## Nb2AlC MAX phase (P63/mmc, No. 194), Mg on the Al site, 12.5% Mg-doped
BEEF-vdW results
near-Fermi-level density of states (DOS, window half-width ≈ 0.4 eV): 0.390 states/eV per atom

## ScCu2Al3 (P6/mmm, No. 191), Hf on the Sc site, 25% Hf-doped
HSE06 results
remark: doubtful: the k-mesh, or the interpolation on it, may be too coarse
near-Fermi-level density of states (DOS, window half-width ≈ 0.4 eV): 0.238 states/eV per atom